First-principles data

Compound & Space group & Theory & Remark & ΔH$_{mix}$ relative to InSnO$_{2}$ (R$\bar{3}$m) and InTiO$_{2}$ (R$\bar{3}$m) [meV atom⁻¹] \\
\hline
SnTi$_{2}$In$_{3}$O$_{6}$ & C2/m, #12 & LDA & doubtful: it includes the strain energy of another functional's geometry & -58.44 \\